unmodified silver (111), ordered monolayer of the sulfonic acid C4H10O3S (R-SO3H → RSO3* + ½ H2, R = butyl), coverage 3.97 molecules nm⁻², 2 per surface cell | rev-vdW-DF2 (remark: this kind of calculation missed its lab check; such changes were mostly too negative) | work function change upon coating -0.01 eV
the aqueous cleavage of the Ge-O bond of Ge(OH)3-OH by acid hydrolysis with H3O⁺, 3 further explicit waters, etchant at 1 mol/L, associative path | PBE0-D3(BJ)/SMD//B3LYP-D4 (remark: this method missed its lab check; the change with temperature is unreliable; probably too high, as the hydronium must stay beside the bond) | log10 of the reaction rate per bond in 1/s from the Eyring equation at 80 °C with 1 M etchant 4.4 | log10 of the reaction rate per bond in 1/s from the Eyring equation at 160 °C with 1 M etchant 4.0
gaseous NiMe2(cod), name: (1,5-cyclooctadiene)dimethylnickel | ωB97M-V//ωB97X-D3(BJ) | ΔE_relax (cation, neutral geometry → rearranged cation geometry) -1.88 eV
alpha-quartz GeO2 in #152, complex formed by Y at the Ge position and Y at the Ge position, charge -1, spin 1/2, about C1 symmetry, nucleus: O with 1 Ge at 1.81 Å, with the most spin | HSE06 hybrid DFT (remark: this charge is never the stable one) | Np↑ − Np↓ in the atom's PAW sphere 0.719 electrons
anatase TiO2 co-doped with 1 Zn and 2 Sb on Ti sites per 16 formula units, most stable arrangement identified, cell fully relaxed at 0 GPa | HSE06 on r2SCAN+rVV10 geometries (remark: the same calculation in r2SCAN+rVV10 missed its lab check; the rutile cell can't hold a distortion that may lower it; these methods wrongly put other TiO2 phases below rutile) | energy relative to rutile -36.8 meV per formula unit
Si(100)-(2×1):Cl with one Cl on each dimer atom, etch step (*Si)SiCl3 + Br(g) → *Si• + SiBrCl3(g) (Br• breaking the last Si-Si back bond; once the site has reacted with 2 Cl2), 1.18 nm^2 surface supercell | rev-vdW-DF2//r2SCAN+rVV10 (remark: r2SCAN+rVV10 missed its lab check on barriers; a lower path may exist; includes the strain of a crowded layer; semilocal DFT tends to lower or remove radicals' barriers) | ΔE‡ relative to the adsorbed state 0.46 eV
melt-quenched amorphous InGaZnO4 (quench rate 3 K/ps), O atom (bonded to 2 In, 1 Ga and 1 Zn; 3.98 Å from the defect) at interstitial H (charge +1; as a hydroxyl; nearest metals Ga at 2.3 Å, Ga at 2.6 Å, In at 2.8 Å, Zn at 2.9 Å and In at 3.0 Å) | r2SCAN meta-GGA (remark: such values missed their lab check; a learned potential made the glass; includes a lasting rearrangement of the glass) | ¹⁷O quadrupolar coupling constant C_Q 3.58 MHz | electric field gradient asymmetry parameter 0.37
rock salt ZnO with Li on 25% of the cation sites and Al on 25% of the cation sites, stress-free, one quasi-random Zn24Li12Al12O48 cell | HSE06 on r2SCAN+rVV10 geometries (remark: the same calculation in r2SCAN+rVV10 missed its lab check) | energy referenced to the wurtzite polymorph 47.6 meV per formula unit
MgO in Fm-3m, Pd on Mg's site, charge +1, spin 1/2, about D4h symmetry, nucleus: Mg with 6 O at 2.07 to 2.20 Å, 4.24 Å from the atom with the most spin, mean of 4 alike | PBEsol on HSE06 geometries | ²⁵Mg NQCC 4.41 MHz | local spin population from Voronoi analysis 0.002 electrons
F interstitial at the CoSi2(111)/3C-SiC(111) coincidence interface with both sides Si-terminated, lowest-energy site, one solute atom per 1.10 nm², 9:13 surface unit cell match, twist angle 13.9°, SiC strain 1.5% and 1.5% | r2SCAN meta-GGA (remark: an idealized interface, with no sites tried inside the SiC) | shortest F–Co interatomic distance involving the solute 2.10 angstrom | Voronoi atomic volume of segregated F 14.7 Å3
(110) facet of MgF2, reaction Mg* + NMe3(g) → Mg(NMe3)* at a top Mg atom (originally bonded to 5 F), 1.58 nm^2 surface supercell | rev-vdW-DF2//r2SCAN+rVV10 (remark: not checked against measurements) | reaction energy of ligand uptake -1.21 eV
amorphous HfO2 surface with OH at an areal density of 6.7 nm⁻², surface O atom (bonded to 2 Hf, and to Ta of the adsorbate; 1.2 Å below the adsorbate-free surface's top heavy atom) beside the adsorbed product of the step O-H* + Ta(NMe2)5 → O-Ta(NMe2)4* + HNMe2, adsorbate coverage of 0.84 per nm² | HSE06 ΔSCF on r2SCAN+rVV10 geometries (remark: its lab check passed, but had no case like this; one small patch, and a learned potential made the glass; the product may have lower forms) | O 1s core ionization energy (relative to the vacuum level of the surface with no adsorbate, calibrated using one experimental peak) 534.72 eV | EB(O 1s) − EB(substrate O 1s) 0.37 eV
amorphous GaZnO_x (Ga/Zn = 1/2), O atom (bonded to 5 Zn; to 4 Zn without the defect; 3.59 Å from the defect) at an O vacancy holding two H (charge +2; as one H on metal and a hydroxyl; the missing O was bonded to 1 Ga and 3 Zn; nearest metals Ga at 1.7 Å, Zn at 2.1 Å, Zn at 2.3 Å, Zn at 2.9 Å and Ga at 3.4 Å) | r2SCAN meta-GGA (remark: not checked against measurements; a learned potential made the glass; without the cell's charged background, about 0.2 eV higher per unit of positive charge; with the core hole its sign may differ) | O 1s binding energy shift without final-state effects, relative to the O average in the defect-free film 1.02 eV | O 1s binding energy shift in the initial-state approximation, relative to the same atom without the defect 0.78 eV
wurtzite BeO, Ca at the Be position | r2SCAN with HSE06 band edges + a polaron self-interaction correction (remark: the carriers may be the host's own; such peaks were too low in GaN) | emission peak energy for radiative electron capture in charge state +1 6.91 eV
chlorinated rutile TiO2(110), with 2.6 terminal Cl and 2.6 bridging Cl per nm², recoil ejection of TiCl from the surface, 23.34 eV center-of-mass recoil of TiCl along the outward normal, with its Ti atom 2.21 Å below the highest atom and 5 Ti-O bonds to the substrate, cell area 1.15 nm², T = 0 K, one trajectory | r2SCAN molecular dynamics | rise in potential energy 7.38 fs into the simulation 1.13 eV | rise in potential energy 14.93 fs into the simulation 3.76 eV | rise in potential energy 22.81 fs into the simulation 6.88 eV | rise in potential energy 31.3 fs into the simulation 9.61 eV | rise in potential energy 42.47 fs into the simulation 12.17 eV | rise in potential energy 56.11 fs into the simulation 14.87 eV
amorphous In3GaZn2O8 capped with amorphous HfO2, Zn atom (bonded to 4 O at 1.90 to 2.12 Å; 2.1 Å from the defect's centre; 5.5 Å into the amorphous In3GaZn2O8 from the interface) at an O vacancy (charge +2; 4.0 Å into the amorphous In3GaZn2O8 from the interface) in a stack | HSE06 ΔSCF (remark: atoms' shifts narrowly missed their lab check; one small model of the interface; atoms move off their sites; the defect has rebonded away from its first site) | Zn 2p core-electron binding energy shift (ΔCEBE), zeroed at the interior average of the amorphous In3GaZn2O8 film without the defect 0.65 eV